compound & space group & case & functional & remark & result \\
\hline
NiV2O6 & P-1 & - & r²SCAN+U & the magnetic order is undecided & net magnetic moment 0.22 μB per atom \\
Ga$_{5}$Al$_{3}$O$_{12}$ & Cm, no. 8 & temperature: 300 & DFT-r2SCAN & - & lattice thermal conductivity in its best direction at 300 K by the Boltzmann equation in r2SCAN 27.36 W/(m K); mean lattice thermal conductivity with one isotope of each element at 300 K by the Boltzmann equation in r2SCAN 18.82 W/(m K); share of the heat-carrying phonons' scattering that is by four-phonon collisions at 300 K by the Boltzmann equation in r2SCAN 3.3 %; free path beyond which half of the heat is carried at 300 K by the Boltzmann equation in r2SCAN 75.9 nm; lattice thermal conductivity along a at 300 K by the Boltzmann equation in r2SCAN 13.28 W/(m K); lattice thermal conductivity along b at 300 K by the Boltzmann equation in r2SCAN 27.36 W/(m K) \\
FeNi3 & P63/mmc & - & DFT-r2SCAN & - & formation energy -0.11 eV per atom \\
Cu$_{3}$Se$_{4}$ & R$\bar{3}$m, no. 166 & - & DFT-r2SCAN & - & root-mean-square Fermi velocity 3.08 10⁵ m/s; plasma frequency along a 3.39 eV; plasma frequency along b 3.39 eV; plasma frequency along c 2.80 eV \\
(102)-oriented Li$_{2}$Zr$_{3}$Pt$_{2}$AuIn$_{3}$ surface & I$\bar{4}$m2, no. 119 & - & DFT-r2SCAN & may be polar & surface energy 1.63 J/m² \\
Ga2Al2Sb3As & P-4m2 & - & r²SCANh & - & electronic permittivity 11.11; lowest optical vibration at Γ 58 cm⁻¹; highest vibration at Γ, with the longitudinal shift 356 cm⁻¹ \\
Sr3PbO4 & R3m & carriers: holes & HSE06 without spin-orbit coupling, averaged at 300 K, over all directions & - & mean hole mass in HSE06 without spin-orbit coupling 0.35 mₑ \\
Cu$_{2}$Ta$_{4}$O$_{11}$ & C2/c, no. 15 & temperature: 300 & DFT-HSE06 & - & mean lattice thermal conductivity with one isotope of each element at 300 K by the Boltzmann equation in HSE06 2.69 W/(m K); share of the heat-carrying phonons' scattering that is by four-phonon collisions at 300 K by the Boltzmann equation in HSE06 14.8 %; free path beyond which half of the heat is carried at 300 K by the Boltzmann equation in HSE06 8.3 nm \\
V$_{6}$GeSi & Pm$\bar{3}$, no. 200 & - & DFT-r2SCAN & the magnetic order is undecided & net magnetic moment 0.17 μB per atom \\
(101)-oriented In$_{2}$Ga$_{2}$AsP$_{3}$ surface & C2, no. 5 & - & DFT-r2SCAN & - & surface energy 0.74 J/m² \\
Cu2CdSnTe3S & Cm & - & Boltzmann equation in r²SCAN+rVV10 & - & share of the lattice thermal conductivity that is tunnelling between modes at 300 K by the Boltzmann equation in r2SCAN 1.82 %; ratio of the best direction's lattice thermal conductivity to the worst's at 300 K by the Boltzmann equation in r2SCAN 1.34; lattice thermal conductivity in its worst direction at 300 K by the Boltzmann equation in r2SCAN 3.30 W/(m K); mean width of the phonons, as a share of their frequency, at 300 K by the Boltzmann equation in r2SCAN 2.14 %; mean lattice thermal conductivity in r2SCAN with dispersion forces at 300 K 3.9 W/(m K) \\
SrFe$_{2}$Si$_{2}$ & I4/mmm, no. 139 & - & r²SCAN, with independent particles & - & film's extinction coefficient k at 365 nm 2.30; film's refractive index n at 365 nm 2.31 \\
CaTe$_{2}$ & Pa$\bar{3}$, no. 205 & - & r²SCAN+rVV10 & - & shear modulus 12 GPa; Young's modulus 33 GPa \\
(100)-oriented Si$_{20}$BC$_{18}$N surface & Pmm2, no. 25 & - & DFT-r2SCAN & - & work function 4.94 eV \\
LiAg$_{3}$Si$_{2}$O$_{6}$ & P2$_{1}$, no. 4 & - & r²SCAN+rVV10 & - & bulk modulus 76 GPa \\
Pb$_{2}$Sn$_{2}$O$_{7}$ & Fd$\bar{3}$m, no. 227 & - & r²SCAN+rVV10, from the Fermi surface & - & mean plasma frequency 0.35 eV \\
YCuZnAs2 & P3m1 & - & DFT-HSE06 & - & theoretical band gap 0.55 eV \\
Ca$_{2}$Ni$_{3}$O$_{8}$ & C2/m, no. 12 & - & r²SCAN+U & - & share of the heat-carrying phonons' scattering that is by four-phonon collisions at 300 K by the Boltzmann equation in r2SCAN+U 2.0 %; rise in the lattice thermal conductivity in r2SCAN+U at 300 K with one isotope of each element 2.0 % \\
Fe3Sb & Pmmn & - & DFT-r2SCAN & - & formation energy 0.11 eV per atom \\
Zn$_{7}$O$_{6}$S & P2$_{1}$, no. 4 & - & DFT-r2SCAN & - & shear modulus 41 GPa; Young's modulus 112 GPa \\
Ca3Mg6SnGeSi3 & P63 & - & DFT-r2SCAN & - & shear modulus 40 GPa; Young's modulus 97 GPa \\
ScSiS3 & R-3 & (0001) surface & DFT-r2SCAN & - & ionization potential 6.53 eV \\
CsLaS2 & R-3m & - & r²SCAN+rVV10 & - & density 4.32 g/cm³; energy above competing phases -128 meV/atom; cohesive energy 4.98 eV/atom \\
Pd$_{2}$TiO$_{6}$ & P2$_{1}$/m, no. 11 & - & DFT-r2SCAN & - & shear modulus 44 GPa; Young's modulus 115 GPa \\